Computed values

Within transition-state theory on optB88-vdW//r2SCAN+rVV10 (no better than guessing on published processes), the initial uptake of MoOCl4 with no inhibitor on Si(100)-(2×1), with one NH2 and one H on each dimer, and every NH2 on the same side of the row versus amorphous SiO2 with 4.1 OH per nm² (precursor supplied at 10 Pa) (remark: r2SCAN+rVV10 missed its lab check on sticking probabilities; first steps on ideal surfaces, not a film's selectivity; one patch of a glass that a learned potential made; the slab has a lower form; this approach missed its lab check on selectivity) is found to have a log10 of the nitrided-Si/SiO2 uptake rate ratio at 250 °C of 1.1, a log10 of the nitrided-Si/SiO2 uptake rate ratio at 400 °C of 1.7 and a log10 of the nitrided-Si/SiO2 uptake rate ratio at 550 °C of 1.8.